{"formula": "Cr3PO7", "sg": "R3m", "xc": "PBE+U", "a [angstrom]": 8.081, "lattice constant c [angstrom]": 7.044}
{"formula": "2H-LiNbS2", "sg": "P63/mmc", "xc": "GGA-PBE", "a [angstrom]": 3.371, "lattice constant c [angstrom]": 12.91, "mass density [g cm⁻³]": 4.285, "average nearest-neighbor distance ⟨d_NN⟩ [angstrom]": 2.516, "min. Nb–1NN distance [angstrom]": 2.503, "longest center-to-vertex distance in the Nb coordination polyhedron [angstrom]": 2.503, "experiment": "a = 3.331, c = 12.9 Å"}
{"formula": "TbFe6Sn4Ge2", "sg": "P6/mmm", "xc": "GGA-PBE", "a [angstrom]": 5.300, "lattice constant c [angstrom]": 8.742}
{"formula": "ScInMg2Al2O8", "sg": "Pm", "case": "at 3 GPa", "xc": "GGA-PBE", "a [angstrom]": 5.676, "b-axis lattice constant [angstrom]": 3.269, "lattice constant c [angstrom]": 8.587, "mass density [g cm⁻³]": 4.175, "average nearest-neighbor distance ⟨d_NN⟩ [angstrom]": 1.941, "mean distance between the magnesium site and the 4 closest atoms [angstrom]": 1.966}
{"formula": "Ta3CN2", "sg": "C2/m", "case": "-1% uniaxial strain along [100]", "xc": "r²SCAN", "a [angstrom]": 9.981, "b-axis lattice constant [angstrom]": 4.383, "lattice constant c [angstrom]": 6.318, "mass density [g cm⁻³]": 14.87, "average nearest-neighbor distance ⟨d_NN⟩ [angstrom]": 2.174, "min. Ta–1NN distance [angstrom]": 2.150}
{"formula": "Pb2BiTaO6", "sg": "P4/mmm", "xc": "GGA-PBEsol", "a [angstrom]": 4.210, "lattice constant c [angstrom]": 8.461, "mass density [g cm⁻³]": 9.967, "average nearest-neighbor distance ⟨d_NN⟩ [angstrom]": 2.222}
{"formula": "Ta2IrCo5", "sg": "Amm2", "case": "-3.6% biaxial strain in the (010) plane", "xc": "GGA-PBEsol", "a [angstrom]": 4.014, "b-axis lattice constant [angstrom]": 5.419, "lattice constant c [angstrom]": 8.627, "mass density [g cm⁻³]": 15.02, "average nearest-neighbor distance ⟨d_NN⟩ [angstrom]": 2.455, "min. Ta–1NN distance [angstrom]": 2.460}
{"formula": "Mn2NiCuSb2", "sg": "R3m", "case": "-0.8% uniaxial strain along [0001]", "xc": "GGA-PBEsol", "a [angstrom]": 4.187, "lattice constant c [angstrom]": 20.32, "mass density [g cm⁻³]": 7.682, "average nearest-neighbor distance ⟨d_NN⟩ [angstrom]": 2.523, "min. Sb–1NN distance [angstrom]": 2.511, "longest center-to-vertex distance in the Sb coordination polyhedron [angstrom]": 2.957}
{"formula": "CoNi2Si6", "sg": "I4/mmm", "case": "at 3 GPa", "xc": "GGA-PBEsol", "a [angstrom]": 3.764, "lattice constant c [angstrom]": 15.90, "mass density [g cm⁻³]": 5.083, "average nearest-neighbor distance ⟨d_NN⟩ [angstrom]": 2.289, "min. Co–1NN distance [angstrom]": 2.286, "longest center-to-vertex distance in the Co coordination polyhedron [angstrom]": 2.286}
{"formula": "Ag2GaAlTe4", "sg": "I-4", "xc": "LDA", "a [angstrom]": 6.187, "lattice constant c [angstrom]": 12.03, "mass density [g cm⁻³]": 5.936, "average nearest-neighbor distance ⟨d_NN⟩ [angstrom]": 2.633}
{"formula": "Pt4AlTlP3I3", "sg": "P3m1", "case": "-4.5% uniaxial strain along [0001]", "xc": "GGA-PBEsol", "a [angstrom]": 7.437, "lattice constant c [angstrom]": 5.264, "mass density [g cm⁻³]": 9.783, "average nearest-neighbor distance ⟨d_NN⟩ [angstrom]": 2.513, "min. Tl–1NN distance [angstrom]": 2.867, "longest center-to-vertex distance in the Tl coordination polyhedron [angstrom]": 2.936}
{"formula": "CoNi3Si8", "sg": "Pm-3m", "xc": "GGA-PBEsol", "a [angstrom]": 5.356, "mass density [g cm⁻³]": 4.969, "average nearest-neighbor distance ⟨d_NN⟩ [angstrom]": 2.308}
{"formula": "Zr5Al2C3", "sg": "R-3m", "xc": "r²SCAN", "a [angstrom]": 3.329, "lattice constant c [angstrom]": 51.78, "mass density [g cm⁻³]": 5.474, "average nearest-neighbor distance ⟨d_NN⟩ [angstrom]": 2.442, "min. Zr–1NN distance [angstrom]": 2.257, "longest center-to-vertex distance in the Zr coordination polyhedron [angstrom]": 2.387}
{"formula": "Te-I", "xc": "GGA-PBE", "remark": "doubtful", "a [angstrom]": 4.473, "average nearest-neighbor distance ⟨d_NN⟩ [angstrom]": 2.915, "experiment": "a = 4.45, c = 5.91 Å (hexagonal (trigonal symmetry))"}
{"formula": "δ-MoN", "sg": "P63mc", "xc": "GGA-PBE", "a [angstrom]": 5.743, "lattice constant c [angstrom]": 5.659, "mass density [g cm⁻³]": 9.036, "average nearest-neighbor distance ⟨d_NN⟩ [angstrom]": 2.146, "min. Mo–1NN distance [angstrom]": 2.131, "longest center-to-vertex distance in the Mo coordination polyhedron [angstrom]": 2.227, "experiment": "a = 5.725, c = 5.608 Å (hexagonal, superstructure cell with doubled axes); MoN (hexagonal): density = 9.18 g/cm³ (theoretical density)"}
{"formula": "Zn2GaAl3O8", "sg": "R-3m", "xc": "GGA-PBEsol", "a [angstrom]": 5.749, "lattice constant c [angstrom]": 14.24, "mass density [g cm⁻³]": 5.005, "average nearest-neighbor distance ⟨d_NN⟩ [angstrom]": 1.930}
{"formula": "In2GaSb3", "sg": "Pm", "case": "-3% uniaxial strain along [001]", "xc": "GGA-PBE", "a [angstrom]": 8.024, "b-axis lattice constant [angstrom]": 4.632, "lattice constant c [angstrom]": 10.91, "mass density [g cm⁻³]": 5.441, "average nearest-neighbor distance ⟨d_NN⟩ [angstrom]": 2.754, "min. In–1NN distance [angstrom]": 2.820}
{"formula": "hexagonal Gd2O3", "sg": "P-3m1", "case": "+1% biaxial strain in the (0001) plane", "xc": "GGA-PBEsol", "a [angstrom]": 3.742, "lattice constant c [angstrom]": 5.766, "mass density [g cm⁻³]": 8.607, "average nearest-neighbor distance ⟨d_NN⟩ [angstrom]": 2.313, "min. Gd–1NN distance [angstrom]": 2.244, "longest center-to-vertex distance in the Gd coordination polyhedron [angstrom]": 2.589, "experiment": "unstrained Gd2O3 (phase not stated): density = 7.407 g/cm³ (powder, 288 K, printed as relative density)"}
{"formula": "SrFe2ZrO6", "sg": "P4/mmm", "xc": "LDA", "a [angstrom]": 3.658, "lattice constant c [angstrom]": 7.370, "mass density [g cm⁻³]": 6.508, "average nearest-neighbor distance ⟨d_NN⟩ [angstrom]": 1.975}
{"formula": "Li2Co3B", "sg": "P4332", "xc": "GGA-PBE", "a [angstrom]": 6.299}
{"formula": "B2 CsBr", "xc": "GGA-PBEsol", "a [angstrom]": 4.240, "mass density [g cm⁻³]": 4.637, "average nearest-neighbor distance ⟨d_NN⟩ [angstrom]": 3.672, "experiment": "a = 4.29 Å (CsCl type (B2), 298 K), density = 4.43 g/cm³ (initial density of shock specimen)"}
{"formula": "MgZnCl4", "sg": "C2/m", "case": "-1.6% biaxial strain in the (100) plane", "xc": "PBE+D3(BJ)", "a [angstrom]": 12.03, "b-axis lattice constant [angstrom]": 3.532, "lattice constant c [angstrom]": 6.111, "mass density [g cm⁻³]": 3.004, "average nearest-neighbor distance ⟨d_NN⟩ [angstrom]": 2.466, "min. Cl–1NN distance [angstrom]": 2.462}
{"formula": "Li2CoGeO4", "sg": "P2/m", "xc": "GGA-PBEsol", "a [angstrom]": 5.075, "b-axis lattice constant [angstrom]": 2.858, "lattice constant c [angstrom]": 5.189, "mass density [g cm⁻³]": 4.936, "average nearest-neighbor distance ⟨d_NN⟩ [angstrom]": 1.974, "conventional-cell β [degrees]": 110.6}
{"formula": "Zr4Fe6AlSb", "sg": "P-3m1", "case": "spins ferromagnetic", "xc": "GGA-PBEsol", "a [angstrom]": 5.026, "lattice constant c [angstrom]": 8.203, "mass density [g cm⁻³]": 7.855, "average nearest-neighbor distance ⟨d_NN⟩ [angstrom]": 2.582}
{"formula": "CdZnO2", "sg": "P3m1", "case": "-0.5% biaxial strain in the (0001) plane", "xc": "GGA-PBEsol", "a [angstrom]": 3.363, "lattice constant c [angstrom]": 5.665, "mass density [g cm⁻³]": 6.281, "average nearest-neighbor distance ⟨d_NN⟩ [angstrom]": 2.016, "min. Zn–1NN distance [angstrom]": 1.937, "longest center-to-vertex distance in the Zn coordination polyhedron [angstrom]": 2.028}
{"formula": "MnCoTe2S2", "sg": "Pm", "case": "+1.2% biaxial strain in the (001) plane", "xc": "GGA-PBE", "remark": "doubtful", "a [angstrom]": 5.127, "b-axis lattice constant [angstrom]": 3.717, "lattice constant c [angstrom]": 6.004, "mass density [g cm⁻³]": 6.288, "average nearest-neighbor distance ⟨d_NN⟩ [angstrom]": 2.387, "min. S–1NN distance [angstrom]": 2.284}
{"formula": "GaSc3O6", "sg": "R3", "case": "+1% biaxial strain in the (0001) plane", "xc": "r²SCAN", "a [angstrom]": 5.315, "lattice constant c [angstrom]": 13.94, "mass density [g cm⁻³]": 4.391, "average nearest-neighbor distance ⟨d_NN⟩ [angstrom]": 2.027, "min. Ga–1NN distance [angstrom]": 1.971, "longest center-to-vertex distance in the Ga coordination polyhedron [angstrom]": 2.106}
{"formula": "Pb3C2Ge", "sg": "P3m1", "xc": "GGA-PBEsol", "a [angstrom]": 3.909, "lattice constant c [angstrom]": 10.11, "mass density [g cm⁻³]": 8.918, "average nearest-neighbor distance ⟨d_NN⟩ [angstrom]": 2.359, "min. Ge–1NN distance [angstrom]": 2.648, "longest center-to-vertex distance in the Ge coordination polyhedron [angstrom]": 2.772}
{"formula": "ZrGeO4", "sg": "Cmmm", "case": "at 6 GPa", "xc": "GGA-PBEsol", "a [angstrom]": 6.475, "b-axis lattice constant [angstrom]": 6.609, "lattice constant c [angstrom]": 3.041, "mass density [g cm⁻³]": 5.813, "average nearest-neighbor distance ⟨d_NN⟩ [angstrom]": 1.924, "min. Zr–1NN distance [angstrom]": 2.047}
{"formula": "In3Al3N4As2", "sg": "P3m1", "case": "-1.5% biaxial strain in the (0001) plane", "xc": "r²SCAN", "a [angstrom]": 3.567, "lattice constant c [angstrom]": 17.91, "mass density [g cm⁻³]": 5.311, "average nearest-neighbor distance ⟨d_NN⟩ [angstrom]": 2.104, "min. As–1NN distance [angstrom]": 2.326, "longest center-to-vertex distance in the As coordination polyhedron [angstrom]": 2.632}
{"formula": "HgTe", "sg": "P3221", "case": "+1.5% biaxial strain in the (0001) plane", "xc": "GGA-PBEsol", "a [angstrom]": 4.579, "lattice constant c [angstrom]": 10.02, "mass density [g cm⁻³]": 8.985, "average nearest-neighbor distance ⟨d_NN⟩ [angstrom]": 2.734, "min. Te–1NN distance [angstrom]": 2.734, "longest center-to-vertex distance in the Te coordination polyhedron [angstrom]": 2.734, "experiment": "unstrained HgTe (coloradoite, F-43m): density = 8.09 g/cm³ (given as specific gravity of mineral)"}
{"formula": "zinc-blende GaBi", "sg": "F-43m", "case": "at 2 GPa", "xc": "GGA-PBE", "a [angstrom]": 6.346, "mass density [g cm⁻³]": 7.242, "average nearest-neighbor distance ⟨d_NN⟩ [angstrom]": 2.748, "min. Bi–1NN distance [angstrom]": 2.748, "longest center-to-vertex distance in the Bi coordination polyhedron [angstrom]": 2.748, "volumetric strain [%]": -4.846}